DFT-PBEsol run on diamond cubic silicon, Au substitutional (Au_Si), q = +1 (remark: rough, as its electronic state depends on the k-points; the force constants are rough; sensitive to a small gap between the defect's levels) finished: radial force constant k_r between Au and each of its 4 nearest Si neighbours = 5.7 eV/Å²